crystal & space group & system & theory & remark & first plasmon energy E$_p$ (best-conducting or mean polarisation) [eV] \\
\hline
niobium(IV) oxide & I4$_1$/amd & - & r²SCAN, for the best-conducting or the mean polarisation & - & 2.66 \\
CaAg$_2$Al$_3$ & P6/mmm & - & r²SCAN, for the best-conducting or the mean polarisation & above a zero of ε1 at 1.09 eV that is too damped to count & 12.20 \\
Ti$_5$SiSb$_2$ & I4/mcm & - & r²SCAN, for the best-conducting or the mean polarisation & above a zero of ε1 at 1.79 eV that is too damped to count & 18.86 \\
Y$_2$Ge$_3$ & Immm & - & r²SCAN, for the best-conducting or the mean polarisation & - & 15.19 \\
Ca$_2$Th$_3$P$_4$ & R-3m & - & r²SCAN, for the best-conducting or the mean polarisation & - & 1.62 \\
Ta$_5$N$_6$ & P6$_3$/mcm & - & r²SCAN, for the best-conducting or the mean polarisation & above a zero of ε1 at 0.76 eV that is too damped to count & 16.97 \\
Li$_3$N$_2$ & Immm & - & r²SCAN, for the best-conducting or the mean polarisation & - & 3.09 \\
Sr4Bi3Te & Im-3m & - & r²SCAN+rVV10, for the best-conducting or the mean polarisation & above a zero of ε1 at 1.77 eV that is too damped to count & 10.51 \\
KLiBa$_2$Ag$_2$Po$_2$Te$_4$ & Pmmn & - & r²SCAN+rVV10, for the best-conducting or the mean polarisation & above a zero of ε1 at 0.32 eV that is too damped to count & 2.15 \\
BaTa$_3$O$_8$ & Cmmm & - & r²SCAN, for the best-conducting or the mean polarisation & - & 1.91 \\
Li$_3$MgHf$_{12}$N$_{16}$ & C2/m & - & r²SCAN, for the best-conducting or the mean polarisation & - & 2.11 \\
La2AlI3 & P-6m2 & - & r²SCAN, for the best-conducting or the mean polarisation & above a zero of ε1 at 0.54 eV that is too damped to count & 14.35 \\
ErCoGa & Pnma & - & r²SCAN, for the best-conducting or the mean polarisation & above a zero of ε1 at 1.54 eV that is too damped to count & 14.46 \\
CoTi4N3 & P63/mmc & wavelength: 555, thickness: 200 & r²SCAN, for the best-conducting or the mean polarisation & above a zero of ε1 at 4.03 eV that is too damped to count & 13.39 \\
La$_4$Ti$_2$W$_7$O$_{27}$ & P321 & wavelength: 633, thickness: 10 & r²SCAN, for the best-conducting or the mean polarisation & - & 2.19 \\
Na$_3$Sc$_4$NbO$_6$N$_2$ & R-3m & - & r²SCAN+rVV10, for the best-conducting or the mean polarisation & - & 1.67 \\
AgZnIn$_4$ & I422 & - & r²SCAN, for the best-conducting or the mean polarisation & - & 10.95 \\
Li$_3$Mg$_2$Cu$_3$Ge$_2$Si & Imm2 & - & r²SCAN+rVV10, for the best-conducting or the mean polarisation & - & 1.89 \\
MgTi$_2$TaN$_4$ & P4/mmm & - & r²SCAN, for the best-conducting or the mean polarisation & above a zero of ε1 at 2.38 eV that is too damped to count & 13.28 \\
Li$_2$PtIn & F-43m & wavelength: 633, thickness: 10 & PBEsol, for the best-conducting or the mean polarisation & above a zero of ε1 at 3.93 eV that is too damped to count & 12.40 \\
Sc$_5$Hf$_2$N$_7$ & C2/m & - & r²SCAN, for the best-conducting or the mean polarisation & - & 1.98 \\
TaMo & Pm-3m & wavelength: 633, thickness: 10 & r²SCAN, for the best-conducting or the mean polarisation & above a zero of ε1 at 2.14 eV that is too damped to count & 11.46 \\
K5O & Pmmn & - & r²SCAN, for the best-conducting or the mean polarisation & - & 2.93 \\
spinel LiTi2O4 & Fd-3m & - & r²SCAN, for the best-conducting or the mean polarisation & - & 1.56 \\
Ba$_6$Bi$_3$O$_2$ & I4/mmm & - & r²SCAN, for the best-conducting or the mean polarisation & - & 1.01 \\
ZnSc$_8$Ti$_9$N$_{18}$ & P4/mmm & - & r²SCAN, for the best-conducting or the mean polarisation & - & 1.64 \\
Ca$_4$MnGe & P4/nmm & - & r²SCAN, for the best-conducting or the mean polarisation & above a zero of ε1 at 0.18 eV that is too damped to count & 10.85 \\
TlCu4S3 & P4/mmm & - & r²SCAN, for the best-conducting or the mean polarisation & - & 0.89 \\
alpha-thorium disilicide & - & - & r²SCAN, for the best-conducting or the mean polarisation & - & 15.59 \\
CaY$_2$S$_3$ & C2/m & - & r²SCAN, for the best-conducting or the mean polarisation & - & 2.50 \\
KCa$_3$Nb$_4$O$_{12}$ & Im-3 & - & r²SCAN, for the best-conducting or the mean polarisation & - & 1.98 \\
Ba$_3$Nb$_3$W$_2$O$_{15}$ & P4/m & - & r²SCAN, for the best-conducting or the mean polarisation & - & 1.86 \\